Simulation summary

## polar orthorhombic (Pca21) ZrO2 with Lu on 6.25% of the cation sites and Nb on 6.25% of the cation sites, stress-free, one quasi-random Zr28Lu2Nb2O64 cell, uniform polarization reversal through the tetragonal structure
r²SCAN+rVV10 results
remark: this method missed its lab check; real films switch at far lower fields
intrinsic coercive field from the path's steepest slope (forward): 9.7 MV/cm
intrinsic coercive field from the path's steepest slope (backward): 9.7 MV/cm

## one Cs atom on free-standing pristine monolayer GaS
rev-vdW-DF2 on r²SCAN+rVV10 geometries results
remark: not checked against measurements
barrier to pass through the sheet from where it lands: 5.26 eV

## the reaction MoOBr3* → MoBr3* + O* on Mo(111)
harmonic transition-state theory on optB88-vdW//rev-vdW-DF2 results
remark: the same calculation in rev-vdW-DF2 missed its lab check on barriers; only an estimate, as no saddle converged; further bonds break past the saddle
log10 of the forward rate constant in s⁻¹ (200 °C): 11.3
log10 of the forward rate constant in s⁻¹ (300 °C): 11.5
log10 of the forward rate constant in s⁻¹ (400 °C): 11.7
log10 of the backward rate constant in s⁻¹ (300 °C, per site at unit coverages): -1.7

## OH-terminated α-cristobalite SiO2(101) with 4.9 single Si-OH groups per nm², band of the bend of NH bonded to Hf and N (mixed with the twist of NH2 bonded to Hf and N; the higher in wavenumber of 2 such; one mode per cell) at the reacting site after the step O-HfCl3* + N2H4 → O-HfCl2(NHNH2)* + HCl (earlier: HfCl4 binds at O-H and loses Cl as HCl), 1.6 nm² cell
GGA-PBEsol results
remark: such values missed their lab check in r2SCAN+rVV10; the product may have lower forms
harmonic wavenumber: 1304 cm-1

## a-Si3N4 with 4.3 NH2/nm² and 4.3 NH/nm², C atom (in a molecule with no bond to the surface; bonded to H and 2 O) of intact adsorbed HCOOH, coverage 0.86 per nm²
PBEsol ΔSCF on r²SCAN+rVV10 geometries results
remark: not checked against measurements; one small patch, and a learned potential made the glass; the surface is metastable, as it has a lower form; less sure, as electrons probably drifted into a level that the hole pulls down
core-level C 1s binding-energy shift (relative to C bonded to H and 2 O in gaseous HCOOH): -2.87 eV

## pristine AlN(10-10), surface Al atom (bonded to 3 N, and to C of the adsorbate; 0.1 Å below the adsorbate-free surface's top heavy atom) beside reacted SiMe4 (split into C3H9Si (on Al and N) and CH3 (on Al)), coverage 1.08 per nm²
r²SCAN+rVV10 results
remark: other products may be lower
shortest bond length Al-N: 1.76 Å
longest bond length Al-N: 1.86 Å
bond length Al-C (to the adsorbate): 2.32 Å

## amorphous In-Ga-Zn-O (In:Ga:Zn = 1:3:2), O atom (bonded to 1 In and 2 Ga at 1.85 to 2.14 Å) (the higher in coupling of 2 such), defect-free, quenched sample 7
HSE06 on r²SCAN geometries results
remark: such values missed their lab check; a learned potential made the glass
quadrupole coupling C_Q of ¹⁷O: 5.94 MHz

## decomposition SiH2Cl2* → SiHCl2* + H* over Si-terminated PtSi(011), indexed with b < a < c
harmonic transition-state theory on r²SCAN+rVV10//rev-vdW-DF2 results
remark: the same calculation in rev-vdW-DF2 missed its lab check on barriers
log10 of the forward rate constant in s⁻¹ (200 °C): 9.5
log10 of the forward rate constant in s⁻¹ (300 °C): 9.9
log10 of the forward rate constant in s⁻¹ (400 °C): 10.2
log10 of the backward rate constant in s⁻¹ (300 °C, per site at unit coverages): -3.3
log10 of the reaction probability per collision from the gas (300 °C): -2.6

## the gas-phase reaction Rh(dmap)3 → Rh(dmap)2 + dmap, dmap: 1-dimethylamino-2-propoxo
ωB97M-V//PBE0-D3(BJ) results
remark: not checked against measurements
bond dissociation enthalpy at 298 K: 203.4 kJ/mol
Gibbs energy of reaction at 298 K and 1 bar: 125 kJ/mol
Gibbs energy of reaction at 500 K and 1 bar: 72 kJ/mol
Gibbs energy of reaction at 700 K and 1 bar: 21 kJ/mol

## NH2⁻ formation from CuCl(NH2) by gas-phase DEA with loss of neutral CuCl
r²SCAN-D4//ωB97X-D3(BJ) results
remark: not checked against measurements; the double hybrid and the other functionals disagree
thermochemical threshold energy at 0 K: 2.28 eV

## 3C-carborundum, point defect Mo_C
HSE results
remark: less sure for a partly filled d or f shell
transition level above valence band (+2/+1): 1.18 eV
transition level below conduction band (+2/+1): 1.05 eV
transition level above valence band (+1/0): 1.80 eV
transition level below conduction band (+1/0): 0.43 eV

## gaseous CaCl, name: calcium monochloride
ωB97M-V//ωB97X-D3(BJ) results
Ca 4s share of the extra electron's orbital in the relaxed anion: 86 %
share of the extra electron's orbital in the relaxed anion that lies outside the free atoms' occupied shells: 10 %
root-mean-square radius of the extra electron's orbital in the relaxed anion: 2.8 Å

## gas-phase reaction AlH2(NMe2) → AlH + HNMe2
CCSD(T)//PBE0-D3(BJ) results
remark: not checked against measurements
reaction enthalpy at 298 K: 212.0 kJ/mol

## aminated monoclinic HfO2(001), with 3.8 bridging NH2 and 3.8 bridging OH per nm², band of the bend of OH bonded to two Hf (the higher in wavenumber of 2 such; 4 modes per cell), 1.1 nm² cell
rev-vdW-DF2 results
remark: such values missed their lab check in r2SCAN+rVV10
harmonic wavenumber (intensity-weighted mean): 1200 cm-1

## reaction C6H6* → CHCHCHCHCHCH* on Co(0001)
RPBE//rev-vdW-DF2 results
energy of the transition state relative to the gas-phase reactant: 1.26 eV

## rhodium aluminide (RhAl) (Pm-3m), free-standing 0.48 nm diameter [100] nanowire, 4 atoms per repeat, as Al2Rh2
PBEsol on rescaled r²SCAN geometries results
density of states at the Fermi level: 0.643 states/(eV atom)

## wurtzite-phase Al0.67Sc0.33N(0001) layer between two tantalum (110) contacts held at the same potential, 8 cation planes thick, ordered alloy with zigzag chains of the rarer cation, bcc Ta strained to fit the film, single domain, at the interface that the polarization points toward
r²SCAN+rVV10 results
remark: not checked against measurements; the electrode is strained by up to 5.2%; an interface reacted
areal density of contacts from the film's Sc to the electrode's Ta: 14.5 per nm²
shortest length of contacts from the film's Sc to the electrode's Ta: 3.04 Å
mean length of contacts from the film's Sc to the electrode's Ta: 3.40 Å

## wurtzite zinc monoxide (P63mc), vacancy on O's site, neutral, averaged over directions
HSE06 (partly with r²SCAN force constants) + T-matrix and Boltzmann transport results
remark: the same calculation in r2SCAN missed its lab check; a lower structure may have been missed; this charge state may not be the stable one
threshold defect concentration (lowering the lattice thermal conductivity at 300 K by 10%): 1.7e+19 cm⁻³
threshold defect concentration (lowering the lattice thermal conductivity at 300 K by 50%): 2.9e+20 cm⁻³

## SiCl3⁻ formation from Zn(SiCl3)Cl by gas-phase DEA with loss of neutral ZnCl
B2GP-PLYP-D3(BJ)//ωB97X-D3(BJ) results
remark: not checked against measurements
thermochemical threshold energy at 0 K: 0.18 eV

## clean CoSi2(111) surface with Si–Co–Si trilayer termination, surface Co atom (bonded to 7 Si, and to Cl of the adsorbate; 0.5 Å below the adsorbate-free surface's top heavy atom; one of 2 alike) beside reacted Cl2 (split into 2 × Cl (on Co and Si)), coverage 0.91 per nm²
RPBE ΔSCF on r²SCAN+rVV10 geometries results
remark: its lab check passed, but had no case like this; its calibration, in a metal, may not carry over; other products may be lower
core-level Co 2p3/2 binding energy (from the Fermi level, calibrated to one measured line): 778.29 eV

## non-crystalline InGaZnO4, O atom (bonded to 1 In and 3 Zn at 1.89 to 2.29 Å), defect-free, quenched sample 3
r²SCAN results
remark: such values missed their lab check; a learned potential made the glass
quadrupole coupling C_Q of ¹⁷O: 1.42 MHz
field-gradient asymmetry η: 0.24

## fluorinated α-Al2O3(1-102), with 8.2 terminal F and 8.2 bridging F per nm², surface F atom (bonded to Al; level with the surface's top heavy atom; one of 10 alike)
r²SCAN ΔSCF on r²SCAN+rVV10 geometries results
remark: its lab check passed, but had no case like this; the surface is metastable, as it has a lower form
core-level F 1s binding energy (from the vacuum level, calibrated to one measured line): 692.83 eV

## zincblende gallium monophosphide (F-43m), point defect Hf_Ga, charge +1, no free-carrier scattering, 1e20 defects/cm³
r²SCAN + T-matrix and Boltzmann transport results
remark: this method missed its lab check on dopants that give free carriers; the defect's scattering is probably a little low
mean phonon-defect scattering rate (0.5 THz): 0.048 ns⁻¹
mean phonon-defect scattering rate (1 THz): 1.1 ns⁻¹
mean phonon-defect scattering rate (1.5 THz): 12 ns⁻¹
mean phonon-defect scattering rate (2 THz): 190 ns⁻¹
mean phonon-defect scattering rate (3 THz): 79 ns⁻¹

## bulk Ru (P63/mmc), etch reaction Ru(s) + 2 Hacac(g) → Ru(acac)2(g) + H2(g)
RPBE//r²SCAN+rVV10 results
remark: only r2SCAN+rVV10 has a lab check's verdict
overall reaction energy per atom removed: 2.38 eV

## homogeneous gas-phase protolytic reaction between SiH2Cl2 and (CH3)2NNH2 producing SiHCl2NHN(CH3)2 and H2
CCSD(T)//ωB97X-D3(BJ) results
reaction enthalpy at 298 K: -68.0 kJ/mol

## wurtzite-structure GaN with 8.33% of its cation sites occupied by Nd, stress-free, one quasi-random Ga44Nd4N48 cell, single domain
DFT-LDA results
remark: the same calculation in r2SCAN+rVV10 missed its lab check
piezoelectric constant d33: 4.5 pm/V
piezoelectric constant d31: -2.3 pm/V
piezoelectric constant d15: -4.2 pm/V
piezoelectric constant d33,f of a clamped film (along c): 3.06 pm/V

## ruthenium monoaluminide (RuAl) (Pm-3m), in shear on (112) along [11-1], other stresses relaxed
r²SCAN results
remark: run without spin, though a magnetic state lies lower at the highest stress
strain normal to the plane (at 1.4% shear strain): -0.1 %
strain normal to the plane (at 3.5% shear strain): -0.2 %
strain normal to the plane (at 7% shear strain): -0.2 %
strain normal to the plane (at 10.5% shear strain): 0.1 %
strain normal to the plane (at 14% shear strain): 0.7 %
strain normal to the plane (at 17.5% shear strain): 1.7 %

## normal spinel magnesium aluminium oxide, point defect N_i
DD-RSH-CAM results
remark: a lower state may be missing; a further charge may be stable; this method missed its lab check
highest stable charge: 3 e
lowest stable charge: -3 e

## isolated slab with 8 metal-atom layers built from bulk ferroelectric Pca21 Hf0.5Zr0.5O2 in the (101) orientation, polar axis c, Hf and Zr in alternate planes, with 1 × (O replaced by N on the positive face and O replaced by F on the negative face) per 37 Å² cell
r²SCAN+rVV10 results
remark: not checked against measurements
mean bond length in cation layer 1 (counted from the polarization's positive face): 2.052 Å
mean bond length in cation layer 2 (counted from the polarization's positive face): 2.131 Å
mean bond length in cation layer 3 (counted from the polarization's positive face): 2.151 Å
mean bond length in cation layer 4 (counted from the polarization's positive face): 2.137 Å
mean bond length in cation layer 5 (counted from the polarization's positive face): 2.135 Å
mean bond length in cation layer 6 (counted from the polarization's positive face): 2.138 Å

## aqueous oxidation of the Si-Si bond of SiH(GeH3)(SiH3)-SiH3 (a cluster model of SiGe) by HO2⁻, 3 further explicit waters, etchant at 1 mol/L, an alternative to the lowest path found, multistep oxidation
PBE0-D3(BJ)/SMD//B3LYP-D4 results
remark: this method missed its lab check
Gibbs energy barrier at 25 °C (largest rise from the reactants or any minimum reached first): 54.5 kJ/mol

## iridium (Ir) (Fm-3m), F trapped at a vacancy, F next to 9 Ir, including the vacancy's formation, F taken from F2 gas
r²SCAN+rVV10 on rescaled r²SCAN geometries results
remark: not checked against measurements
solution energy (without zero-point energy): 1.75 eV
solution energy (with zero-point energy from r2SCAN): 1.76 eV

## reaction In(OH)2(g) + e⁻ → In(OH)⁻(g) + OH(g)
r²SCAN-D4//ωB97X-D3(BJ) results
remark: not checked against measurements
thermochemical threshold energy at 0 K: 1.66 eV